ZrPtSSe3 in Cm, atomically thin sheet, 1 layer by MS-PBEl => mean electron effective mass 0.41 m_e
Sc4PdZnAl2 in R-3m by HSEsol => density of states within about 0.4 eV of the Fermi level 0.425 states/eV per atom
MoReS3Se in Pmm2, Ga_Re defect (next to 4 S and 2 Se), 1 in 4 by HSE06+D3(BJ) => density of states within about 0.4 eV of the Fermi level 0.254 states/eV per atom
Ag3AuHg4S4 in P-1 by MACE-MPA-0 (machine-learned potential) => volume 26.3 Å³/atom
NbRu3Ge2 in P4/mmm by DFT-r2SCAN => lattice constant a 3.005 Å, lattice constant c 9.492 Å, density 10.49 g/cm³, mean distance to the nearest neighbour 2.607 Å, shortest distance between two atoms 2.563 Å
LaRuFeP2(100) surface in I-4m2, 3.9 Å film by DFT-r2SCAN => mean distance to the nearest neighbour 2.389 Å, distance between the film's outermost nuclei 3.911 Å, shortest distance between two atoms 2.228 Å
Tl3OAt in P6_3/mmc by r2SCAN+D4 => volume 30.0 Å³/atom
Zr2TaSe6 in R-3, atomically thin sheet, 1 layer by r2SCAN+D3(BJ) => mean distance to the nearest neighbour 2.624 Å, height between the outermost atoms 3.196 Å, lattice constant a 6.377 Å
marrite (AgPbAsS3), (001) surface, 3.6 Å film by DFT-HSE06 => calculated smallest direct gap 2.556 eV
UPdIn in P-62m by OFR2 => density of states within about 0.2 eV of the Fermi level 1.367 states/eV per atom, spin polarisation near the Fermi level 61.33 %, largest spin moment on one atom 2.251 μB; vs measured: ordered moment = 1.5 μB (ZrNiAl type, single crystal, for U, square-up +-++- structure below 8.5 K, neutron diffraction)
GaSi3C3N in Pm, V_Ga[0] defect, 32-atom cell, from the pure elements by DFT-r2SCAN => formation energy 5.77 eV
Cu2CrS4, Au substituting for Cu in a sheet, 1 in 8 by r2SCAN+rVV10 => electron affinity 5.13 eV